- Ti₂SiGe (C2/m, No. 12): r²SCAN electronic DOS in a window of about ±0.2 eV centered on the Fermi energy 0.535 states/eV per atom, Fermi velocity averaged over the Fermi surface 3.791 10⁵ m/s